PBEsol+D3(BJ) predicts that a sheet of GaInSSe (P3m1, #156) (4 ML) (remark: doubtful) has an ionization potential of 5.47 eV.